Task: estimate the r2SCAN meta-GGA result for an O atom (bonded to 2 In and 1 Zn; 3.99 Å from the defect) at an O vacancy holding two H (charge 0; as two H on metals; the missing O was bonded to 2 Ga and 1 Zn; nearest metals Ga at 1.7 Å, Ga at 1.9 Å, Zn at 3.4 Å, In at 3.9 Å and Ga at 4.1 Å) in a-InGaZnO₄ (low density, 5.24 g/cc) (remark: not checked against measurements; a learned potential made the glass; with the core hole its sign may differ).
Answer: O 1s binding energy shift in the initial-state approximation, relative to the O mean in the pristine film -0.21 eV and change in the atom's initial-state O 1s binding energy on introducing the defect 0.01 eV